Simulation summary

| Compound | Symmetry | Method | Optical absorption per unit volume of a small spherical particle in water between 400 and 700 nm [μm²/μm³] | Optical absorption per unit volume of a small spherical particle in water between 700 and 1350 nm [μm²/μm³] |
|---|---|---|---|---|
| Sc3Ni4Si4 | Immm, No. 71 | DFT-r2SCAN | 14 | 4.4 |
| rock-salt zirconium monophosphide | - | DFT-r2SCAN | 21 | 8.4 |
| Y2RhPt3In2 | P3m1, No. 156 | DFT-r2SCAN | 21 | 5.8 |
| Ta6W | C2/m, No. 12 | DFT-r2SCAN | 16 | 5.3 |